Calculated properties

[rVV10] monoclinic Ta2MnS6 [C2/m, monoclinic]: average spacing between neighboring layers = 5.990 Å
[PBEsol] monoclinic Al2Ga5As5Sb2 [Cm, monoclinic]: calculated energy gap between occupied and unoccupied states = 0.000 eV
[PBEsol] tetragonal Na2H4AlO4Cl [P4/nmm, tetragonal], neutral Na vacancy, cell size N_atoms = 48: average outward breathing displacement of the defect's nearest neighbours = 0.184 Å, max. displacement of host atoms = 0.205 Å
[r2SCAN+SOC] tetragonal ZrY2N3 [I4/mmm, tetragonal]: DOS within ~0.4 eV of EF = 0.185 states/eV per atom
[r²SCAN] Zr2Mo2C3 [P-1], Cl substituting for C (next to 3 Mo and 3 Zr), 1 in 15: DOS within ~0.4 eV of EF = 0.424 states/eV per atom
[PBEsol] tetragonal NiIrBaSi2 [I-4m2, tetragonal], Ni-site Co, 1 out of 5: DOS within ~0.4 eV of EF = 0.536 states/eV per atom
[r2SCAN+rVV10] orthorhombic TaSi2C3 [Cmc21, orthorhombic]: DOS within ~0.4 eV of EF = 0.235 states/eV per atom
[PBEsol+DMFT] tetragonal NbZrSb [I4/mmm, tetragonal], (001)-oriented surface, film 7.4 angstroms in thickness: largest screened d-shell local moment in the paramagnetic phase = 0.101 Bohr magnetons, maximum equal-time d-shell moment = 1.684 Bohr magnetons, QP mass enhancement = 1.050
[r²SCAN] orthorhombic GaFeGe [Fddd, orthorhombic], (010)-oriented surface, film 8.5 angstroms in thickness: net spin moment = 0.71 μB per atom
[PBEsol] tetragonal Ti2PbSnO6 [I4mm, tetragonal]: incompressibility = 73 GPa
[HISS] monoclinic ordered Hg0.6Zn0.4Se [Cm, monoclinic], Hg-site Cd (site 2 of 3), 1 out of 9: calculated largest energy gap near the Fermi level = 1.143 eV, calculated energy gap between occupied and unoccupied states = 1.143 eV
[SevenNet-l3i5 (machine-learned potential)] HfTiS4 [P21]: E_f = -1.29 eV/atom
[MACE-MPA-0 (machine-learned potential)] monoclinic ordered ZnGa1.5Al0.25In1.25 [C2/m, monoclinic]: largest normal-mode wavenumber at the simulation cell's Brillouin-zone center = 146.0 1/cm
[r2SCAN+rVV10] monoclinic CuTi5Sb2 [C2/c, monoclinic]: DOS within ~0.4 eV of EF = 1.051 states/eV per atom
[HSE06] trigonal Zn2Ba2O2SeTe [P3m1, trigonal], (11-20)-oriented surface, film 4.2 angstroms in thickness: VBM depth below vacuum = 4.99 eV
[PBE0] rutile hafnia [P42/mnm, tetragonal]: calculated electronic band gap = 6.42 eV [experiment: HfO2 (monoclinic, P21/c): band gap 5.7 eV]
[PBEsol+SOC] cobalt(III) selenide (Co2Se3), film, in (0001) orientation,, ca. 10 Å thick, outermost cobalt exchanged for chromium: maximum on-site orbital magnetic moment (absolute value) = 0.013 Bohr magnetons
[LDA] cubic InCuPdRh [F-43m, cubic], neutral Pd vacancy, 32-atom supercell, elemental reference states: defect formation enthalpy ΔHf = 1.36 eV
[r2SCAN+rVV10] YAgSe2 [P-421m]: calculated electronic band gap = 1.33 eV
[r²SCAN] FePt2Ni [P4/mmm], Cd substituting for Ni, 1 in 8 (remark: doubtful): net spin magnetization integrated over the cell = 40.21 Bohr magnetons
[HSE06] tetragonal Al3Cu2Ni [P4/mmm, tetragonal] (remark: doubtful: it includes the strain energy of another functional's geometry): E_f = -0.39 eV/atom
[WC] monoclinic TaCs2F2Br4 [C2/m, monoclinic], (110)-oriented surface, film 18.3 angstroms in thickness (remark: doubtful: it includes the strain energy of another functional's geometry): specific surface energy = 0.08 J m⁻²
[PBEsol] trigonal InNa3Cl6 [P-31c, trigonal]: mean atomic volume = 25.5 A^3/atom
[r2SCAN+rVV10] tetragonal MnSc2Ge2 [P4/mbm, tetragonal] (remark: not the ground state; doubtful: it includes the strain energy of another functional's geometry): E_f = -0.78 eV/atom
[TASK] KCeSiS4 [P21/m], N substituting for S (site 2 of 3), 12.5% N: net spin magnetization integrated over the cell = 1 Bohr magnetons, largest atomic spin magnetic moment = 0.751 Bohr magnetons
[HSE06] tetragonal Sn2PbSrO6 [I-42m, tetragonal]: mean atomic volume = 13.3 A^3/atom
[PBEsol] hexagonal PtHf6Te2 [P-62m, hexagonal], (10-10)-oriented surface, film 19.8 angstroms in thickness: DOS within ~0.2 eV of EF = 0.802 states/eV per atom
[PBEsol] Hf2AlN MAX phase [P63/mmc]: frequency of the lowest Γ-point optical mode (negative values denote imaginary frequencies) = 58.62 1/cm
[rVV10] hexagonal niobium diselenide (NbSe2) [P63/mmc, hexagonal], Nb-site In (site 2 of 2), 1 out of 12: substitutional energy = 2.99 eV
[SevenNet-l3i5 (machine-learned potential)] Co2ZnSi [P4/mmm] (remark: without LO-TO splitting): ω_max(Γ) = 381 1/cm
[r²SCAN] CoNiCu2 [P3m1]: incompressibility = 186 GPa
[vdW-DF3-opt2] gamma′-AlPt3: DOS within ~0.4 eV of EF = 0.605 states/eV per atom